Computed values

| crystal | symmetry | case | functional | remark | result |
|---|---|---|---|---|---|
| La$_{2}$S$_{2}$Te | P-3m1 | in the Nd$_{2}$S$_{2}$Te lattice | HSEsol | - | calculated lowest direct bandgap 2.927 eV |
| Sn$_{3}$GeSe$_{4}$ | Cm | - | rev-vdW-DF2 | - | V/N 26.6 Å^3/atom |
| Sn$_{2}$AlLiO$_{6}$ | R3 | biaxial ε$_{∥}$ = -1.2%, (0001) plane | PBEsol | - | electron band mass 0.31 mₑ |
| AlB$_{3}$N$_{3}$P | Pmm2 | at 4.5 GPa | PBE+D3(BJ) | doubtful | hole effective mass m$_{h}$* harmonically averaged over directions 0.455 mₑ |